[r²SCAN + defect scattering theory] NiAl in Pm-3m, Ge on Al's site (remark: not checked against measurements): residual resistivity per atomic percent in the dilute limit = 0.681 μΩ cm per at.%
[HISS] an O dangling bond (backed by one Si) near the interface of amorphous SiO2 on monolayer MoS2, 0.5 Å into the amorphous SiO2 from interface 1 (remark: one site in one model; a metastable level in HSE06; includes a wider rearrangement of the stack; not converged with the cell's size; the same calculation in HSE06 missed its lab check): thermodynamic charge transition level ε(+1/0) relative to the valence band maximum of monolayer MoS₂ = 1.32 eV, thermodynamic charge transition level ε(0/-1) relative to the valence band maximum of monolayer MoS₂ = 0.72 eV
[r2SCAN meta-GGA] Σ5 (210)[001] symmetric tilt grain boundary in diamond-cubic Si (remark: not checked against measurements): work of separation (W_sep) = 2.96 J/m^2
[rev-vdW-DF2//r²SCAN+rVV10] β-Si₃N₄(0001) with a mixed termination of Si-H at 6.0 nm⁻² and NH at 6.0 nm⁻², (dimethylamino)trimethylsilane adsorbed, surface cell area 1.50 nm² (remark: not checked against measurements): energy of molecular adsorption, with negative values meaning bound = -0.53 eV